Calculated properties

orthorhombic Ni1 Pa1 Rb1 Se3 (No. 63) / DFT-HSE06 / theoretical smallest valence-to-conduction band separation at the same k-point 1.38 eV / theoretical energy gap including spin-orbit interaction 1.26 eV / theoretical E_g^dir (with SOC) 1.28 eV